Calculated properties

[r2SCAN, for the best-conducting or the mean polarisation] Li4CuZnSi2 (P-4m2): lowest plasmon energy (best-conducting or mean polarization) = 1.75 eV
[Boltzmann equation in PET-MAD, on a structure that the potential relaxed and DFT didn't] Pt2GeO6 (Pnnm), temperature: 300: Tr(κL)/3 at 300 K (BTE, ML interatomic potential) = 26.13 W/m-K, lattice thermal conductivity (LTC) along the highest-LTC direction, MLFF-based BTE, 300 K = 28.84 W/m-K, lowest directional lattice thermal conductivity at 300 K from the Boltzmann transport equation with a machine-learning interatomic potential = 22.45 W/m-K, κL anisotropy (max/min) at 300 K from the phonon BTE with an ML potential = 1.28, average isotopically pure lattice thermal conductivity at 300 K (BTE, machine-learning potential) = 26.60 W/m-K, phonon ⟨Γ/ω⟩ at 300 K (MLIP, BTE) = 0.71 %
[r2SCAN+rVV10] NaZnMoO4(OH) (Pnma), (100) facet: surface energy σ = 0.62 J m⁻²
[r2SCAN+rVV10] Cs6BeBi2Te (R-3m): volume = 53.4 Å^3/atom
[r2SCAN] dicalcium nitride (Ca2N) (R-3m): crystal density = 2.18 g/cm³, E_coh per atom = 3.89 eV atom⁻¹, density of states at the Fermi level = 0.262 per eV per atom
[r2SCAN] GaCr2Te4(311) (Fd-3m): surface energy σ = 0.45 J m⁻²
[a learned potential, on a structure that the potential relaxed and DFT didn't] ScFe4CoSi4 (R3m): volume after relaxation with a machine-learning interatomic potential instead of DFT = 11.13 Å^3/atom, MLIP formation energy (MLIP-relaxed structure, no DFT relaxation) = -0.397 eV atom⁻¹, MLP-predicted formation energy with respect to competing phases for a structure relaxed by the MLP only, without DFT = 105 meV per atom
[r2SCAN] Ge4Mo3N9 (P-6m2): bulk modulus B0 = 107 GPa
[r2SCAN+U] K2ZnV2O7(101) (P4_2/mnm): surface energy σ = 0.46 J m⁻²
[AMSET without the carriers' screening of phonons (r2SCAN's bands fitted to HSE06's, with spin-orbit coupling)] cassiterite (tin dioxide): Fröhlich scattering fraction for holes in the impurity-free crystal at 900 K = 99 %, p-type power factor anisotropy at 900 K (AMSET, best-axis peak over worst-axis value at the same doping) = 1.1, peak thermoelectric power factor (PF) for holes along the most favorable axis calculated with AMSET at 900 K = 2.5 μW/(cm K²), electrical conductivity σ computed with AMSET for 10¹⁹ cm⁻³ hole doping at 900 K = 2 S/cm, μh (p = 10¹⁹ cm⁻³, 900 K, AMSET) = 1 cm² V⁻¹ s⁻¹
[r2SCAN] lanthanum chromite (LaCrO3) (Pnma): shear modulus μ = 98 GPa, tensile modulus = 250 GPa
[r2SCAN] TiNbRu2 (R-3m): crystal density = 9.43 g/cm³, E_coh per atom = 6.45 eV atom⁻¹, density of states at the Fermi level = 0.947 per eV per atom
[perturbation theory (r2SCAN+U)] LiCu2VO4 (I-42m), temperature: 600, bands: hse06, carriers: holes, doping: 19: ε∞ (AMSET input) = 5.7
[HSEsol] LiCaBr3Cl2 (Pnma): ΔHf = -1.56 eV atom⁻¹
[HSE06] BeSiO3 (Ibam), temperature: 300: lattice thermal conductivity (LTC) along the highest-LTC direction, HSE06-BTE, 300 K = 37.71 W/m-K, κL,avg (300 K, isotopically pure, BTE, HSE06) = 30.84 W/m-K, Γ_4ph/Γ_total of heat-carrying modes (300 K, BTE, HSE06) = 9.7 %, phonon mean free path at 50% cumulative lattice thermal conductivity at 300 K (BTE, HSE06) = 96.2 nm, lattice thermal conductivity along the a axis at 300 K from the Boltzmann transport equation with HSE06 = 37.71 W/m-K, BTE-calculated LTC along the b axis at 300 K using HSE06 = 25.97 W/m-K
[an optimally tuned hybrid (PBE-based, with a spin-orbit correction)] Hg2GeSe4 (I-4): calculated energy difference ΔEg between the smallest direct and fundamental band gaps using the optimally tuned (OT) hybrid = 0.00 eV
[r2SCAN+rVV10] zinc nitrate (Zn(NO3)2) (R-3), (0001) facet: valence band maximum below the vacuum level = 7.53 eV
[r2SCAN] kolymite (Cu7Hg6): crystal density = 12.91 g/cm³, E_coh per atom = 2.15 eV atom⁻¹, density of states at the Fermi level = 0.361 per eV per atom [experiment: density 13 g/cm³ (kolymite, cubic)]
[r2SCAN] Li2O (Fm-3m): crystal density = 2.08 g/cm³, energy above the lowest-energy combination of other phases = -734 meV per atom, E_coh per atom = 3.98 eV atom⁻¹ [experiment: density 2.012 g/cm³ (given as specific gravity), cohesive energy 275.99 kcal/mol (single crystal, 0 K)]
[r2SCAN] Cu2CdO4 (I41/a): volume = 10.7 Å^3/atom
[r2SCAN+rVV10] CdAu2SiTe4 (I-42m): volume = 30.4 Å^3/atom
[r2SCAN, for the best-conducting or the mean polarisation] LuScTe2 (R-3m) (remark: above a zero of ε1 at 2.25 eV that is too damped to count): lowest plasmon energy (best-conducting or mean polarization) = 16.54 eV
[r2SCAN+rVV10] ruthenium dioxide (RuO2) (Pbcn): ΔHf = -1.19 eV atom⁻¹ [experiment: RuO2 (P42/mnm): formation enthalpy -72.8 kcal/mol, or -1.05 eV/atom (298 K)]
[r2SCAN] BaHf2N3 (P-3m1): crystal density = 10.45 g/cm³, energy above the lowest-energy combination of other phases = 41 meV per atom, E_coh per atom = 6.54 eV atom⁻¹, density of states at the Fermi level = 0.19 per eV per atom